DFT results

| compound | space group | case | method | remark | result |
|---|---|---|---|---|---|
| GeSb2Se4 | R3m | Sb-site Sn (site 1 of 2), substitution level 1/8 | rev-vdW-DF2 | - | a 4.006 Å; c lattice constant 38.94 Å; mean distance between the dopant and its 6 nearest neighbours 2.950 Å; per-atom volume change ΔV/V0 -0.797 % |
| K2PtCl6-type Rb2WCl6(111) surface | - | t_film = 11.4 Å | GGA-PBEsol | - | density of states within about 0.2 eV of the Fermi energy 1.224 states/eV per atom |
| GaBi | P4/nmm | (100) surface, 4.7 Å film | BLYP | - | work function 3.8 eV |
| Cr2ReMoO12 | Pm | - | PET-MAD-S 1.6 (machine-learned potential) | doubtful: it includes the strain energy of another functional's geometry | mixing enthalpy with respect to P21/m CrMoO6 and P21/m CrReO6 -1.770 meV atom⁻¹ |
| Pb3S2Se(10-10) surface | P-3m1 | t_film = 11.0 Å | HSE03 | - | calculated minimum direct energy gap 1.163 eV |
| Ti4N4SO | Cm | - | MACE-MPA-0 (machine-learned potential) | - | compression modulus 53 GPa |
| ordered Hf0.25Ti0.75O2 | Cmmm | - | GGA-PBEsol | doubtful: it includes the strain energy of another functional's geometry | formation enthalpy -3.2 eV per atom |
| Pb2SnSeTe2(100) surface | Imm2 | t_film = 8.9 Å | HSE | - | calculated bandgap 1.0 eV |